Computed values

Cs<sub>2</sub>Pd(N<sub>3</sub>)<sub>4</sub> (P2<sub>1</sub>/c), vacant N site, atomic position 4e: 0.16, 0.68, 0.63 / r2SCAN with HSE06 band edges (remark: Its formation energy is below zero at every Fermi level, so either the crystal takes up this defect in bulk, or a competing phase that would limit it isn't listed) / ZPL energy for hole capture by the 0 charge state: 1.56 eV / relaxation energy for hole capture in charge state 0: 0.95 eV / avg. phonon energy (h⁺ capture at q = 0): 65 meV / classical NMP hole-capture barrier (initial charge state 0): 0.10 eV
Ho<sub>2</sub>O<sub>2</sub>S(0001) surface (P-3m1), O termination above Ho, from the bulk band edges / DFT-r2SCAN (remark: 4f levels left out) / electron affinity (EA): 2.2 eV
Ba<sub>3</sub>Hf<sub>2</sub>O<sub>7</sub> (I4/mmm), Dy-for-Ba substitution, atomic position 4e: 0, 0, 0.19 / r2SCAN with HSE06 band edges (remark: further charges may be stable; 4f levels left out) / (+/0) donor level above the valence band: 4.84 eV / (+/0) donor level below the conduction band: 0.35 eV
quartz (SiO<sub>2</sub>) (P3<sub>2</sub>21), Al-for-Si substitution adjacent to a Hf-for-Si substitution / DFT-HSE06 / (0/-) acceptor level above the valence band: 1.62 eV / (0/-) acceptor level below the conduction band: 6.16 eV
K<sub>3</sub>Os(SO<sub>2</sub>)(CN)<sub>4</sub>·H<sub>2</sub>O(010) surface (P-1), H termination above OH (out of ONH), N (out of ONH) and KC, from the bulk band edges / DFT-HSE06 / ionization potential: 6.0 eV
Lu2O3 (Ia-3), O vacancy / DD-RSH-CAM / (2+/+) double donor level above the valence band: 3.79 eV / (2+/+) double donor level below the conduction band: 3.04 eV / (+/0) donor level above the valence band: 4.93 eV / (+/0) donor level below the conduction band: 1.90 eV / (0/-) acceptor level above the valence band: 6.51 eV / (0/-) acceptor level below the conduction band: 0.32 eV
BaTi<sub>4</sub>(PO<sub>4</sub>)<sub>6</sub>(10-11) surface (R-3), O termination above O, PO<sub>2</sub> and Ti / DFT-r2SCAN / computed surface band gap: 1.60 eV
CuAl2-type Zr<sub>2</sub>Fe(211) surface, Fe termination above Zr / DFT-r2SCAN / outward relaxation of surface Fe atoms relative to the slab center: -0.05 Å
romarchite (SnO), F-for-O substitution adjacent to a vacant O site / DFT-HSE06 / metastable (3+/2+) triple donor level above the valence band: 0.36 eV / metastable (3+/2+) triple donor level below the conduction band: 0.25 eV / metastable (2+/+) double donor level above the valence band: 0.03 eV / metastable (2+/+) double donor level below the conduction band: 0.59 eV
Sc<sub>2</sub>V<sub>3</sub>O<sub>8</sub>(01-1) surface (P-1), O termination above O and ScV, from the bulk band edges / DFT-HSE06 / ionization potential: 5.8 eV
CaPb<sub>3</sub>Br<sub>8</sub> (R-3m) / r2SCAN+rVV10 / atomic volume: 35 Å^3/atom
TlSn<sub>2</sub>Br<sub>5</sub>(001) surface (I4/mcm), half a layer of Sn<sub>2</sub>Br termination above 2 Br / r2SCAN+rVV10 / surface energy: 0.3 J/m^2
ZnGa<sub>4</sub>As<sub>4</sub>S (R3m), neutral vacant Ga site, under Ga-rich growth conditions, 3a site at x = 0, y = 0, z = 0.4 / DFT-r2SCAN / defect formation energy: 3.1 eV
antifluorite K<sub>2</sub>Te(110) surface, half a layer of K<sub>2</sub>Te termination above K<sub>2</sub>Te, from the bulk band edges / DFT-HSE06 / electron affinity (EA): 1.6 eV
Ni2GeSi (Pmc21), (011) surface, ending in half a plane of Ge over Ge and 2 Ni and, on the other side, ending in half a plane of Ge over Si / DFT-r2SCAN / mean E<sub>surf</sub>: 1.73 J/m^2 / tensile surface stress averaged over both faces and all in-plane directions: 2.1 N/m
Ba3CaSi2 (Ibam), Ba vacancy, site 4a at 0 0 0.25, in the growth that favours it most / r2SCAN with HSE06 band edges (remark: further charges may be stable) / formation energy E<sub>f</sub> of the defect with charge +2 for a Fermi level at the top of the valence band: 1.99 eV / formation energy E<sub>f</sub> of the defect with charge -1 for a Fermi level at the top of the valence band: 1.72 eV / formation energy E<sub>f</sub> of the defect with charge -2 for a Fermi level at the top of the valence band: 1.81 eV
layered perovskite Sr<sub>2</sub>MoO<sub>4</sub> / DFT-r2SCAN / atomic volume: 14 Å^3/atom
TeOF<sub>2</sub> (P2<sub>1</sub>) / r2SCAN+rVV10 / E<sub>hull</sub>: 0.0 meV/atom / cohesive energy: 3.65 eV atom⁻¹ / theoretical density: 5.16 g/cm^3 / SOC-corrected formation energy: -1.850 eV atom⁻¹
LaCuAl3 (I4mm), neutral Al vacancy, site 2a at 0 0 0.59, Al-rich / DFT-r2SCAN / unrelaxed defect formation energy: 2.03 eV / change in net magnetic moment: 0.0 Bohr magnetons
CH<sub>5</sub>B<sub>9</sub>Br<sub>5</sub>Cs (P4/nmm) / r2SCAN+rVV10 / layer thickness d (between outermost atomic centres): 13.28 Å / strain ε of the layer when freed from the bulk: -0.7 % / bulk layer spacing d: 10.39 Å / min. interlayer contact length: 2.55 Å
Sc<sub>2</sub>CuIn<sub>8</sub> (P4/mmm), In interstitial migration, path: the easiest / r2SCAN on a learned potential's paths / diffusion barrier: 0.49 eV
C40 TaSi2 (P6422), (10-10) surface, ending in Ta over 2 Si and, on the other side, ending in 2 Si over Si / DFT-r2SCAN / mean E<sub>surf</sub>: 2.42 J/m^2 / tensile surface stress averaged over both faces and all in-plane directions: 1.2 N/m
Y2OS2 (P21/c), Cr on Y's site, site 4e at 0.36 0.55 0.25, in the growth that favours it most / r2SCAN with HSE06 band edges (remark: further charges may be stable) / formation energy E<sub>f</sub> of the defect with charge -2 for a Fermi level at the top of the valence band: 6.96 eV
vacancy-ordered double perovskite Cs2PtCl6 (Fm-3m), (111) surface, ending in Cs over 3 Cl, from the bulk band edges / r2SCAN+rVV10 / ionization potential: 6.7 eV
Na2UF8 (I4/mmm), F vacancy / DD-RSH-CAM / (+/0) donor level above the valence band: 4.45 eV / (+/0) donor level below the conduction band: 4.25 eV
NdFeSi (P4/nmm), (001) surface, ending in Nd over Si / DFT-r2SCAN / work function φ: 2.3 eV
Li<sub>4</sub>GeO<sub>4</sub>(111) surface (Cmcm), Li termination above O and 2 Li / DFT-r2SCAN / surface energy: 0.9 J/m^2
SrCa(CO<sub>3</sub>)<sub>2</sub> (Pmc2<sub>1</sub>), vacant Sr site / r2SCAN with HSE06 band edges (remark: further charges may be stable) / (-/2-) double acceptor level above the valence band: 2.46 eV / (-/2-) double acceptor level below the conduction band: 4.32 eV
CdZnSe2 (P-4m2), Cd vacancy / r2SCAN+rVV10 with HSE06 band edges (remark: further charges may be stable) / unpaired-spin count for q = +2: 0.00 / unpaired-spin count for q = -1: 1 / unpaired-spin count for q = -2: 0.00
CoS2 (Pa-3), neutral Co vacancy, Co-rich / DFT-r2SCAN / defect formation energy: 1.6 eV
La0.5Bi0.5VO4 (I41/amd), random alloy / DFT-r2SCAN / heat of formation: -2.7 eV atom⁻¹
InGa2As3 (Cc), As vacancy, site 4a at 0.36 0.41 0.11 / r2SCAN+rVV10 with HSE06 band edges / ZPL energy for hole capture by the 0 charge state: 0.51 eV / relaxation energy for hole capture in charge state 0: 0.40 eV / avg. phonon energy (h⁺ capture at q = 0): 11 meV / S (Huang–Rhys, lower bound) for h⁺ capture at q = 0: 37.0 / classical NMP hole-capture barrier (initial charge state 0): 0.01 eV